Simulation summary

| Crystal | Space group | Functional | Remark | Maximum local spin moment [μ_B] |
|---|---|---|---|---|
| orthorhombic Mn$_3$In$_2$Si | Cmmm, orthorhombic | OFR2 | doubtful: the cells may differ in a second way, such as a distortion that only some of them made, so their differences needn't come from the stated change | 3.015 |